Formula, Theory, Valence offset (film less substrate) [eV], Conduction offset (film less substrate) [eV]
Fd-3m La2Sn2O7(100) on I41/a BaWO4(001), r²SCAN+rVV10 with HSE06 band edges, -0.683, -2.46
"AgScO2(01-12) (R-3m)/MgI2(01-11) (P-3m1) heterojunction, coincidence cell 3", r²SCAN+rVV10 with HSE06 band edges, -0.155, -0.772